r2SCAN gives CoPt5Cu6 in P-62m (remark: doubtful) a heat of formation of -0.11 eV atom⁻¹. GAM gives AuIn3P2Te2 in P-4m2 a heat of formation of -0.10 eV atom⁻¹.